Simulation summary

- CsK4Cu3F12 (Im-3): DFT-r2SCAN principal EFG component V_zz at the Cs site 0.00 ×10²¹ V/m², principal EFG component V_zz at the K site 2.59 ×10²¹ V/m², EFG asymmetry parameter η at the K site 0.00, absolute value of the nuclear quadrupole coupling constant of potassium 3.77 MHz, maximum potassium nuclear quadrupole resonance (NQR) frequency 1.89 MHz, principal EFG component V_zz at the Cu site -13.6 ×10²¹ V/m²
- Hg2As2O7 (P-1): DFT-r2SCAN O 2p electron count per atom (filled states) 5.0, O 2p-band center vs. VBM (occupied states) -3.00 eV